Calculated properties

r2SCAN on HSE06 geometries run on monoclinic ZrO2 (P21/c), Pd on Zr's site, charge -3, spin 1/2, about C1 symmetry, nucleus: Pd with 4 O at 2.09 to 2.26 Å, part of the defect and with the most spin (remark: transition-metal guests' couplings missed their lab check; the orbital term is left out, and may be large) finished: isotropic ¹⁰⁵Pd hyperfine coupling a = 168 MHz, axial ¹⁰⁵Pd hyperfine coupling b (A∥ = a + 2b) = 39.7 MHz